Calculated properties

We ran r²SCAN on Tm5Tl3 (P6_3/mcm) and found that its average Bader volume per Tm atom is 20.8 Å³ and its average Bader volume per Tl atom is 38.8 Å³.
When ScZr2AuN (P4/mmm) is calculated with r²SCAN, the real part of the dielectric constant at a wavelength of 633 nm is 9.1 and the imaginary part of the dielectric function at 633 nm is 21.
We ran r²SCAN on Cs2RbAg2F7 (I4/mmm) and found that its ⟨q_Bader⟩(Cs) is 0.91 e, its ⟨q_Bader⟩(Rb) is 0.91 e, its ⟨q_Bader⟩(Ag) is 1.20 e and its ⟨q_Bader⟩(F) is -0.73 e.
When the Mössbauer signal from 99Ru nuclei in NaTlRuCl6 (C2) is calculated with r2SCAN+rVV10, the Ru isomer shift relative to Ru metal is -0.40 mm/s, the electric quadrupole interaction parameter eQV_zz for ruthenium is 1.51 mm/s, the EFG Vzz (Ru) is 19.5 ×10²¹ V/m² and the (Vxx − Vyy)/Vzz at the Ru site is 0.36.